* SnCu₂O₅ in P2, monoclinic: the learned potential PET-MAD, at its own relaxed structure and not DFT's volume in a learned potential, at its own relaxed structure 10.64 Å³ per atom, formation energy in a learned potential, at its own relaxed structures -0.972 eV per atom, energy above rivals in a learned potential, at its own relaxed structures 126 meV per atom